First-principles data

According to LDA, gallium-site cadmium (Cd_{Ga}) in cubic Ga2Sc6N (space group Fm-3m, no. 225) (site fraction 1/8) has a mean density of states in a window of roughly ±0.4 eV centred on E_F of 0.835 states/eV per atom. According to r2SCAN+D3(BJ)-ATM, a neutral Cu-on-Y antisite in YAgCuIn (space group F-43m) (32-atom cell) has a mean density of states in a window of roughly ±0.4 eV centred on E_F of 0.372 states/eV per atom. According to r2SCAN, molybdenum-site niobium (Nb_{Mo}) (site 1 of 3) in trigonal MoHfN2 (space group P312, no. 149) (site fraction 1/9) has a mean density of states in a window of roughly ±0.4 eV centred on E_F of 0.306 states/eV per atom. At the HSE06 level, silicon-site magnesium (Mg_{Si}) in tetragonal Ta2Si (space group I4/mcm, no. 140) (12.5% Mg doping) shows a mean density of states in a window of roughly ±0.4 eV centred on E_F of 0.448 states/eV per atom. At the HSE06 level, Ni3Ge (space group P63/mmc) shows a mean density of states in a window of roughly ±0.4 eV centred on E_F of 0.413 states/eV per atom. According to SOGGA11, tetragonal Pt2Si (remark: doubtful) has a mean density of states in a window of roughly ±0.4 eV centred on E_F of 0.270 states/eV per atom. According to PBEsol, neutral nickel on the chromium site (Ni_{Cr}) in orthorhombic NiCrGe (space group Cmcm, no. 63) (calculated in a cell of 24 atoms) has a mean density of states in a window of roughly ±0.4 eV centred on E_F of 0.615 states/eV per atom, a spin polarisation in the vicinity of the Fermi level of -5.10 %, a total spin moment per cell of 4.097 Bohr magnetons and a maximum local spin moment of 2.492 Bohr magnetons. According to r2SCAN, a neutral N interstitial in RuRh2 (space group P-3m1) (27-atom cell) has a mean density of states in a window of roughly ±0.4 eV centred on E_F of 1.028 states/eV per atom. At the r2SCAN level, Al8Ge (space group I4/mmm) (remark: doubtful) shows a mean density of states in a window of roughly ±0.4 eV centred on E_F of 0.412 states/eV per atom. According to PBEsol, Hf6In2N (space group Fm-3m) has a mean density of states in a window of roughly ±0.4 eV centred on E_F of 0.797 states/eV per atom, a Hill-averaged shear modulus G_H of 47.31 GPa, an E_Hill of 127.4 GPa, a C11 of 173.9 GPa, a C12 of 120.5 GPa and a C44 of 69.43 GPa. According to r2SCAN+rVV10, In substituting for Ti in B2 TiRu (space group Pm-3m) (1 in 16) has a mean density of states in a window of roughly ±0.4 eV centred on E_F of 0.225 states/eV per atom. According to r2SCAN, oxygen-site arsenic (As_{O}) in monteponite (CdO) (12.5% As doping) has a mean density of states in a window of roughly ±0.4 eV centred on E_F of 0.280 states/eV per atom.